When LaLuNb2O8 [Cm] is calculated with HSEsol, the theoretical band-gap energy is 4.28 eV.

When MgZnO2 [P3m1] (+1% (0001) biaxial strain) is calculated with SCAN, the strain energy per atom is 1.463 meV per atom and the direction-averaged in-plane stress σ_ip (positive for tension) is 1.954 GPa.

When RbVCl3 [P6_3/mmc] is calculated with mTASK (remark: not the ground state), the net magnetization is 0.60 μ_B/atom.

We ran GGA-PBEsol on CaAuZn2Pb [I4mm] and found that its formation energy per atom is -0.32 eV/atom.

When LiYNiSi [F-43m] is calculated with PBEsol+DMFT, the largest long-lived d-shell local moment in the paramagnetic state is 0.000 μ_B and the maximum equal-time d-shell moment is 0.999 μ_B.

We ran r²SCAN on CsCdP [P6_3/mmc] and found that its average volume per atom is 32.8 Å³/atom.

When SnBi4S7 [P-3m1] is calculated with r2SCAN+rVV10 (remark: without LO-TO splitting), the highest phonon wavenumber at q = 0 (without LO–TO splitting) is 266 cm^-1.

We ran HSE on Ga4AlP4Sb [Imm2] (-1% biaxial strain in the (001) plane) (remark: without LO-TO splitting) and found that its highest phonon wavenumber at q = 0 (without LO–TO splitting) is 447 cm^-1.

We ran PET-OMAD-S (machine-learned potential) on LiGeP [R3m] (remark: without LO-TO splitting) and found that its highest phonon wavenumber at q = 0 (without LO–TO splitting) is 353 cm^-1.

We ran GGA-PBEsol on V2CuGa [Pmmm] and found that its average volume per atom is 12.8 Å³/atom.

We ran WC on LiRbHgTe [F-43m] (remark: without LO-TO splitting) and found that its highest phonon wavenumber at q = 0 (without LO–TO splitting) is 124 cm^-1.

When Pt4Au [I4/m] is calculated with HSE (remark: doubtful: it relaxed to a cell whose proportions differ from the given one's by over 8%), the theoretical band-gap energy is 0.00 eV.